W7MoN8 (space group P2), neutral N vacancy (site 3 of 3), 32-atom cell | DFT-r2SCAN | mean outward relaxation of the nearest neighbours around the defect: -0.034 Å | max. displacement of host atoms: 0.097 Å
MnCO3 (space group P2/c), (001) surface, 11.6 Å film | vdW-DF-C09 (remark: not the ground state) | largest local magnetic moment (spin contribution): 4.642 μB
ScHCl (space group R$\bar{3}$m), nanosheet, 3 layers | HSE06+D3(BJ) | DOS within ~0.2 eV of E$_{F}$: 0.156 states/eV per atom
Zn$_{2}$OS (space group I$\bar{4}$2d), (110)-oriented surface, 7.0 Å film | DFT-r2SCAN | γ$_{surf}$: 0.70 J m-2
Cu2Ge (space group P4/nmm), (100) surface, 9.2 Å film | DFT-HSE06 | work function Φ: 4.61 eV
AlY$_{3}$Se$_{2}$, (001)-oriented slab, about 13 Å thick (on the ordered crystal's own axes), with Sc for the outermost Y | DFT-r2SCAN | work function Φ: 3.20 eV
Hf$_{3}$Co$_{2}$Ge$_{4}$ (space group C2/m), Ga at the Ge position (3-fold site), 1 in 16 | PET-OMat-S (machine-learned potential) | substitution energy: 0.19 eV
Co$_{4}$ZrP$_{2}$ (space group P4$_{2}$/mnm) | DFT (LDA) | DOS within ~0.4 eV of E$_{F}$: 1.089 states/eV per atom | largest local magnetic moment (spin contribution): 0.001 μB